Simulation summary

## adsorbate-free Rh (111) facet, surface Rh atom (bonded to 9 Rh, and to Ru of the adsorbate; level with the adsorbate-free surface's top heavy atom; one of 3 alike) beside intact adsorbed RuCp2, coverage 1.01 per nm²
r²SCAN on r²SCAN+rVV10 geometries results
remark: partly dissociated, with a bond stretched by over 18%; at best metastable, as a reacted form is lower
Q_Bader of Rh (ground state): -0.07 e
Bader charge of Rh with the core hole (hole charge included): -0.19 e
initial-state Rh 3d5/2 CLS range over like atoms (max − min): 0.29 eV